Computed values

## subsurface N_i in PtSi(011) (Si termination), lattice parameters ordered b < a < c, 1.3 atoms nm⁻² N, minimum-energy site 2.37–4.73 Å into the slab
RPBE on rescaled rev-vdW-DF2 geometries results
remark: the same calculation in rev-vdW-DF2 missed its lab check on pure metals
absorption energy of N relative to NH₃(g) − 3/2 H₂(g) (negative = exothermic): 2.80 eV

## subsurface interstitial C under the W(100) surface, 1.2 C atoms/nm², most stable site 2.15 to 4.3 Å deep
RPBE on rescaled rev-vdW-DF2 geometries results
remark: the same calculation in rev-vdW-DF2 missed its lab check on pure metals
absorption energy (C referenced to gas-phase CH₄ − 2 H₂, negative = exothermic): 3.02 eV
ΔE relative to on-surface C: 2.94 eV

## interstitial H in the Mo(100) subsurface, 1.3 H nm⁻², minimum-energy subsurface site no deeper than 2.15 Å
r2SCAN+rVV10 on rescaled rev-vdW-DF2 geometries results
remark: the same calculation in rev-vdW-DF2 missed its lab check on pure metals
E_abs(H) vs. ½ H₂(g) (exothermic if < 0): 0.43 eV
ΔE relative to on-surface H: 1.27 eV

## subsurface interstitial Si under the Ru(10-11) surface, 1.5 Si atoms/nm², most stable site 2.15 to 4.3 Å deep
RPBE on rescaled rev-vdW-DF2 geometries results
remark: the same calculation in rev-vdW-DF2 missed its lab check on pure metals; metastable, as a structure with a displaced host atom lies over 1 eV lower
absorption energy (Si taken from solid Si, negative if exothermic): 3.86 eV
ΔE relative to on-surface Si: 5.57 eV

## B at a subsurface interstitial site of the Al/Co-terminated CoAl(110) surface, 1.5 B atoms/nm², lowest-energy site 2.15–4.3 Å below the surface
r2SCAN+rVV10 on rescaled rev-vdW-DF2 geometries results
remark: the same calculation in rev-vdW-DF2 missed its lab check on pure metals; the slab may have a lower magnetic state; a whole plane shifted sideways, so it may depend on the slab's size
absorption energy of B relative to BH₃(g) − 3/2 H₂(g) (negative = exothermic): 2.01 eV
ΔE relative to on-surface B: 3.01 eV

## subsurface interstitial Cl under the Al-terminated γ-TiAl(110) surface, indices of the four-atom cell, 1.5 Cl atoms/nm², most stable site up to 2.15 Å deep
r2SCAN+rVV10 on rescaled rev-vdW-DF2 geometries results
remark: the same calculation in rev-vdW-DF2 missed its lab check on pure metals; the slab may have a lower magnetic state; metastable, as a structure with a displaced host atom lies lower
E_abs of Cl (gas ref. HCl − 0.5 H₂, exothermic negative): 2.77 eV
ΔE relative to on-surface Cl: 4.15 eV

## subsurface interstitial Cl under the Mo/Si-terminated tetragonal MoSi2(110) surface, 1.9 Cl atoms/nm², most stable site 2.15 to 4.3 Å deep
rev-vdW-DF2 results
remark: this method missed its lab check on pure metals; metastable, as a structure with a displaced host atom lies over 1 eV lower
E_abs of Cl (gas ref. HCl − 0.5 H₂, exothermic negative): 7.69 eV
ΔE relative to on-surface Cl: 9.13 eV